At the transition-state theory on rev-vdW-DF2//r2SCAN+rVV10 level, the reaction CH(CH3)2* → H* + C3H6(g) (β-hydride elimination; the group's β H atom goes to a surface Si atom that is two bonds from its site) at the two atoms of one dimer (Si-CH(CH3)2 and Si-H) on otherwise clean silicon (001)-(2×1) surface (2.36 nm² cell) (remark: not checked against measurements; a state with two lone dangling bonds may have a lower, spin-polarized form) shows a log10 of the rate constant of crossing the barrier in s⁻¹ (400 °C) of 1.8, a log10 of the rate constant of crossing the barrier in s⁻¹ (600 °C) of 4.5, a log10 of the rate constant of crossing the barrier in s⁻¹ (800 °C) of 6.1 and a log10 of the rate constant of crossing the barrier in s⁻¹ (1000 °C) of 7.3.
According to transition-state theory on HSE06-D3(BJ)//r2SCAN+rVV10, the etch step (*O)3Si(OH) + HF(g) + HF(g) → (*O)2SiF(OH) + *OH + HF(g) (HF breaking the Si-O back bond, with a second HF as the proton's relay) on amorphous SiO2 surface with 1.4 free OH/nm² (at the Si that starts bonded to O at 1.62, O at 1.64, O at 1.64 and O at 1.66 Å, whose 1.66 Å bond breaks, 1.45 nm² cell) (remark: r2SCAN+rVV10 missed its lab check on barriers; a higher saddle may lie on the way; one patch of a glass that a learned potential made; one site of one small amorphous model; other bonds change too; the surface is metastable, as it has a lower form) has a log10 of the rate constant of crossing the barrier in s⁻¹ (from the adsorbed state, 25 °C) of -12.0, a log10 of the rate constant of crossing the barrier in s⁻¹ (from the adsorbed state, 250 °C) of -1.9 and a log10 of the rate constant of crossing the barrier in s⁻¹ (from the adsorbed state, 600 °C) of 3.5.
According to transition-state theory on rev-vdW-DF2//r2SCAN+rVV10, the reaction SiH3CH3(g) → SiH3* + CH3* (dissociative adsorption) at the two atoms of one dimer (bare Ge and bare Ge) on otherwise hydrogen-terminated Si(001) 2x1 surface (2.36 nm² cell) (remark: r2SCAN+rVV10 missed its lab check on barriers) has a log10 of the rate constant of crossing the barrier in s⁻¹ (from the adsorbed state, 800 °C) of 5.5 and a log10 of the rate constant of crossing the barrier in s⁻¹ (from the adsorbed state, 1000 °C) of 6.5.